DFT results

Y4P2SeS (P2/m)
functional: r²SCAN
absorptive part of the interband relative permittivity at 0.5 eV: 2.8
absorptive part of the interband relative permittivity at 0.75 eV: 2.0
absorptive part of the interband relative permittivity at 1 eV: 6.5
absorptive part of the interband relative permittivity at 1.25 eV: 3.0
absorptive part of the interband relative permittivity at 1.5 eV: 1.5
absorptive part of the interband relative permittivity at 2 eV: 0.85

Ba$_2$SrSeO$_6$ (Fm$\bar{3}$m)
functional: HSE
calculated minimum direct energy gap: 4.57 eV
calculated band gap in the presence of spin-orbit coupling: 4.56 eV